orthorhombic calcium metagermanate perovskite, Cr-for-Ge substitution, 1 in every 8 substituted by DD-RSH-CAM -> theoretical maximum gap around the Fermi energy 4.395 eV, theoretical gap between the highest occupied and lowest unoccupied levels 4.395 eV, net magnetic moment of the simulation cell (spin only) 2 μB, largest atomic spin magnetic moment 1.847 μB
Mn4FeAl5 (P4/mmm, no. 123) by MACE-MPA-0 (machine-learned potential) -> bulk modulus 136 GPa
Ba6RhSb2 (P31m, no. 157), neutral N interstitial, 27-atom supercell by DFT-r2SCAN -> electronic density of states near the Fermi level (within about 0.4 eV) 0.718 states/eV per atom
Pd8ZnIn2, (110)-oriented film, ca. 12 Å thick, in the ordered crystal's own setting, outermost In sites occupied by Tl by HISS -> electronic density of states near the Fermi level (within about 0.2 eV) 0.270 states/eV per atom
FeCo3Pd2 (P-3m1, no. 164) by DFT-PBEsol -> net spin moment 1.40 μB per atom
Pd4Ge (Cmmm), (100) surface, 4.0 Å film by DFT-r2SCAN -> work function Φ 4.83 eV
La4Te2SeS (P2/m, no. 10) by DFT-HSE06 (remark: doubtful: the average over energy may be far from the value at the Fermi level itself, and can even change the other way) -> electronic density of states near the Fermi level (within about 0.4 eV) 0.362 states/eV per atom
Tb2NiAs2 (P6_3/mmc, no. 194) by PBEsol+DMFT -> largest local d moment surviving at long times in the paramagnet 0.028 μB, largest instantaneous d-electron local moment 0.962 μB